First-principles data

SiC (space group P63/mmc); GFN1-xTB (tight binding); energy relative to the P3m1 structure 851.3 meV/atom